{"compound": "MoRuNi", "system": "(010)-cut slab, thickness: approx. 8 Å, indexing: ordered cell, substitution: Ir for outermost Ni", "method": "BEEF-vdW", "work function [eV]": 5.2}
{"compound": "ZrNi2Cu", "space_group": "I4/mmm", "system": "(100) surface, 5.7 Å film", "method": "HSE03+SOC", "work function [eV]": 3.9}
{"compound": "Pd7SnGe2", "space_group": "I4/mmm", "system": "(100) surface, 6.0 Å film", "method": "rev-vdW-DF2", "work function [eV]": 4.8}
{"compound": "Ag2Al", "space_group": "Cm", "system": "(010) surface, 8.7 Å film", "method": "DFT (r2SCAN)", "work function [eV]": 4.2}
{"compound": "TiRhCuSn", "space_group": "F-43m", "system": "(110) surface, 4.4 Å film", "method": "DFT-PBEsol", "work function [eV]": 4.4}
{"compound": "SrAuGa2Sn", "space_group": "Imm2", "system": "(100)-oriented surface, 6.5 Å thick film", "method": "DFT (LDA)", "work function [eV]": 3.8}
{"compound": "Ta2AuAl", "space_group": "P4mm", "system": "(110)-oriented surface, 6.0 Å thick film", "method": "r2SCAN+SOC", "work function [eV]": 4.6}
{"compound": "La5As4S", "space_group": "I4/mmm", "system": "(110)-oriented surface, 6.1 Å thick film", "method": "hybrid DFT (HSE06)", "work function [eV]": 2.6}
{"compound": "magnesium silicide", "space_group": "Pnma", "system": "(010)-oriented surface, 6.3 Å thick film", "method": "vdW-DF2", "work function [eV]": 4.5}
{"compound": "Hf3RhPd2Al3", "system": "(10-10)-cut slab, thickness: approx. 12 Å, indexing: ordered cell, substitution: Li for outermost Pd", "method": "hybrid DFT (HSE06)", "work function [eV]": 3.6}
{"compound": "Hf4IrAs", "space_group": "P4/mcc", "system": "(101) surface, 6.3 Å film", "method": "DFT (LDA)", "remark": "doubtful: the differences between the cells may be largely numerical noise or rounding", "work function [eV]": 4.0}
{"compound": "CaPt2AlSi", "space_group": "P4/nmm", "system": "(100)-oriented surface, 4.1 Å thick film", "method": "r2SCAN+SOC", "remark": "doubtful", "work function [eV]": 3.4}
{"compound": "Ti4Nb3Pt2", "space_group": "P-3m1", "system": "(0001)-oriented surface, 8.4 Å thick film", "method": "DFT (LDA)", "work function [eV]": 3.7}
{"compound": "ZrPtZn2", "space_group": "F-43m", "system": "(110) surface, 8.9 Å film", "method": "v2-sregTM", "work function [eV]": 4.2}
{"compound": "Ru4FeAl5", "space_group": "P4/mmm", "system": "(110) surface, 8.4 Å film", "method": "DFT (r2SCAN)", "remark": "doubtful", "work function [eV]": 4.7}
{"compound": "TiNiCu2", "space_group": "P4/nmm", "system": "(100)-oriented surface, 9.2 Å thick film", "method": "DFT (LDA)", "work function [eV]": 4.4}